Simulation summary

crystal, space group, system, method, result
ordered InP₀.₇₅As₀.₂₅, -, "thin film exposing the (112̄0) face, film thickness ~10 Å, {110}-oriented with respect to the parent cubic axes", PBEsol+D3(BJ), calculated smallest direct gap 1.050 eV
LuWO4, P2/c, "Nb substituting for W, 1 in 4", HSE06, density of states within about 0.4 eV of the Fermi level 0.177 states/eV per atom
Pd₉Ta₂Mg, #123, "neutral N interstitial defect, 24-atom supercell", LDA, density of states within about 0.4 eV of the Fermi level 0.328 states/eV per atom
CdPtLu₄, #216, "neutral Cd self-interstitial, 24-atom supercell", r2SCAN, largest shift of a host atom 0.565 Å